{"formula": "CsRbTe", "sg": "P42/mmc", "xc": "PET-OMAD-S (machine-learned potential)", "elastic Debye temperature θD [K]": 98.90}
{"formula": "Fr2Li3Br5", "sg": "C2/m", "xc": "PET-MAD-S 1.6+D3(BJ) (machine-learned potential)", "elastic Debye temperature θD [K]": 141.9}
{"formula": "ordered In0.5Al0.5Sb0.25As0.75", "sg": "P-4m2", "xc": "PBEsol", "elastic Debye temperature θD [K]": 270.9}
{"formula": "In3P2As", "sg": "C222", "xc": "GFN1-xTB (tight binding)", "elastic Debye temperature θD [K]": 228.2}
{"formula": "Ba2Mn4Pb3Ge", "sg": "Amm2", "xc": "MACE-MPA-0 (machine-learned potential)", "remark": "not the ground state", "elastic Debye temperature θD [K]": 183.1}
{"formula": "Ga6NP5", "sg": "Pmm2", "xc": "PBEsol", "elastic Debye temperature θD [K]": 446.4}
{"formula": "TiPtCu2", "sg": "I4/mmm", "xc": "PBEsol", "elastic Debye temperature θD [K]": 352.3}
{"formula": "La2Y3LiS8", "sg": "P1", "xc": "MACE-MPA-0 (machine-learned potential)", "elastic Debye temperature θD [K]": 296.6}
{"formula": "Sr3Li2Mg2P4", "sg": "P-3m1", "xc": "HSE06", "elastic Debye temperature θD [K]": 432.3}
{"formula": "Y2Pt2In", "sg": "Immm", "xc": "PBEsol", "elastic Debye temperature θD [K]": 230.3}
{"formula": "Ni2WCu", "sg": "P4/mmm", "xc": "r²SCAN", "elastic Debye temperature θD [K]": 390.3}
{"formula": "AgCu", "sg": "P4/mmm", "xc": "AM05", "elastic Debye temperature θD [K]": 289.4}
{"formula": "NbAg4", "sg": "I4/m", "xc": "PBEsol", "elastic Debye temperature θD [K]": 250.0}
{"formula": "PbZn3S2Se2", "sg": "Cmm2", "xc": "PBEsol", "elastic Debye temperature θD [K]": 166.3}
{"formula": "InGa5P6", "sg": "Pmm2", "xc": "GFN1-xTB (tight binding)", "elastic Debye temperature θD [K]": 359.9}
{"formula": "Ru3Zn2Si", "sg": "Cmmm", "xc": "PBEsol", "elastic Debye temperature θD [K]": 423.5}
{"formula": "YNiP2", "sg": "I-4m2", "xc": "PBEsol", "elastic Debye temperature θD [K]": 522.1}
{"formula": "ordered Mg0.75Cd0.25O", "sg": "P3m1", "xc": "PBEsol", "elastic Debye temperature θD [K]": 423.7}
{"formula": "ordered In0.75Ga0.25As0.5Sb0.5", "sg": "Cm", "xc": "PET-OMat-S+D3(BJ) (machine-learned potential)", "elastic Debye temperature θD [K]": 219.9}
{"formula": "Mg2Zn3O5", "sg": "R3m", "xc": "PBEsol", "elastic Debye temperature θD [K]": 446.1}
{"formula": "ordered BaZn0.5Cd0.5Sn", "sg": "C2/m", "xc": "MACE-MPA-0 (machine-learned potential)", "elastic Debye temperature θD [K]": 189.8}
{"formula": "CaMgLaAg", "sg": "F-43m", "xc": "PBEsol", "elastic Debye temperature θD [K]": 221.3}
{"formula": "CaZn3O4", "sg": "Pm-3m", "xc": "PET-OMAD-S (machine-learned potential)", "elastic Debye temperature θD [K]": 569.7}
{"formula": "Ta2Co3Ni", "sg": "R-3m", "xc": "EAM (force field)", "elastic Debye temperature θD [K]": 334.9}
{"formula": "Zr4CN3", "sg": "Pmmm", "xc": "PBEsol", "elastic Debye temperature θD [K]": 698.5}
{"formula": "MgScHf", "sg": "P3m1", "xc": "HSE12", "elastic Debye temperature θD [K]": 321.3}
{"formula": "SrPdCl4", "sg": "I4/mcm", "xc": "HSEsol", "elastic Debye temperature θD [K]": 233.5}
{"formula": "HfPtAu2", "sg": "P4/mmm", "xc": "HSE06", "elastic Debye temperature θD [K]": 74.16}
{"formula": "Sc3GaSe4Te2", "sg": "C2", "xc": "PET-OMAD-S (machine-learned potential)", "elastic Debye temperature θD [K]": 230.2}
{"formula": "Na3AgLi2Sb2", "sg": "P3m1", "xc": "PBEsol", "elastic Debye temperature θD [K]": 235.7}
{"formula": "Cs2TiCl4Br2", "sg": "C2/m", "xc": "PBEsol", "elastic Debye temperature θD [K]": 124.2}
{"formula": "Ga2AlN2P", "sg": "Cm", "xc": "PET-OMAD-S (machine-learned potential)", "elastic Debye temperature θD [K]": 578.3}